compound  symmetry  case  functional  remark  result
hexagonal SmCuSi  P63/mmc  -  PBEsol  -  density of states within about 0.2 eV of the Fermi level 3.112 states/eV per atom; spin polarisation near the Fermi level 86.71 %; largest spin moment on one atom 5.300 μB
β-vanadium(V) oxide  -  Ge substituting for O (site 5 of 5), 1/20 substitution  TASK  -  net spin moment of the cell 4 μB; largest spin moment on one atom 1.229 μB
CsAcS2  R3m  (11-20) surface, 6.6 Å film  HSE06  -  mean distance to the nearest neighbour 2.978 Å; distance between the film's outermost nuclei 5.048 Å; shortest distance between two atoms 2.814 Å
orthorhombic RuCo6Rh2  Immm  -  TM  doubtful: it includes the strain energy of another functional's geometry  energy of mixing from RuRh8 and RuCo8 in the I4/mmm structure 110.7 meV/atom
Sr2Ag2PBi  P3m1  (11-20) surface, 6.9 Å film  HISS  -  calculated band gap 1.7 eV
tetragonal Sc4BiTe3  I4/mmm  -  HISS  -  density of states within about 0.4 eV of the Fermi level 0.503 states/eV per atom
tetragonal Pd9CuIn2  P4/mmm  neutral vacant Pd site (site 4 of 4), supercell of 24 atoms  HISS  -  density of states within about 0.4 eV of the Fermi level 0.423 states/eV per atom
Pb2CdI6  P-31m  sheet, 1 layer  HSE12  -  electron affinity 3.4 eV
cobalt diselenide  -  thin film exposing the (001) face, ~10 Å thick, outermost Se replaced by Te  MS-B86bl  -  work function 4.9 eV
(001) monoclinic Ag4Cu surface  C2/c  film thickness 9.2 Å  MS-PBEl  -  density of states within about 0.2 eV of the Fermi level 0.309 states/eV per atom
rhombohedral CaY2Al9  R-3m  neutral Y-on-Ca antisite, 48-site supercell, all Δμ = 0 relative to the elemental phases  PBEsol  -  formation energy -0.4 eV
(110) orthorhombic CoPt2Ni surface  Pmm2  film thickness 8.6 Å  rev-vdW-DF2  -  magnetic moment 0.9 μB per atom
Y3FeAg  P21/m  -  r2SCAN  -  lattice constant a 8.334 Å; lattice constant b 3.807 Å; lattice constant c 8.434 Å; density 5.743 g/cm³; mean distance to the nearest neighbour 2.749 Å; β of the conventional cell 111.5 °
monoclinic MgCd2S3  Cm  neutral vacant Cd site (site 4 of 4), supercell of 36 atoms  PBEsol  doubtful: the moment doesn't fit the electron count, so bands are partly filled on this k-mesh  net spin moment of the cell 1.266 μB; largest spin moment on one atom 0.186 μB
zinc-blende ZnS  -  As substituting for Zn, 1/27 substitution  HSE06  -  net spin moment of the cell 1 μB; largest spin moment on one atom 0.293 μB
LiVSi2O6  C2/c  (001) surface, 4.9 Å film  PBEsol+DMFT  -  largest lasting moment of a d shell in the paramagnet 1.966 μB; largest instantaneous moment of a d shell 2.151 μB